{"compound": "monoclinic ZrO₂", "system": "chlorine–nitrogen defect pair (ClO–NO), charge -1, spin 1/2, on the O site with 4 Zr at a mean 2.21 Å and the O site with 3 Zr at a mean 2.09 Å, about C1 symmetry, nucleus: O with 4 Zr at 2.10 to 2.31 Å, 2.1 Å from the atom with the most spin", "method": "DFT-HSE06", "¹⁷O principal hyperfine coupling constant (smallest in magnitude) [MHz]": 6.89, "intermediate-magnitude principal value of the ¹⁷O hyperfine tensor [MHz]": 9.62, "largest-magnitude principal value of the ¹⁷O hyperfine tensor [MHz]": -11.7, "core contribution to the ¹⁷O Fermi contact term [MHz]": 2.98}
{"compound": "gaseous VI", "system": "name: vanadium monoiodide", "method": "binary-encounter-Bethe (BEB) theory on Hartree-Fock orbitals with an ωB97M-V threshold", "remark": "not checked against measurements; its ionization threshold is unsure", "electron-impact ionisation rate coefficient for Maxwellian electrons at kT = 2 eV [m³/s]": 1.5e-15, "electron-impact ionisation rate coefficient for Maxwellian electrons at kT = 3 eV [m³/s]": 7.9e-15, "electron-impact ionisation rate coefficient for Maxwellian electrons at kT = 5 eV [m³/s]": 3.4e-14, "electron-impact ionisation rate coefficient for Maxwellian electrons at kT = 10 eV [m³/s]": 1.2e-13}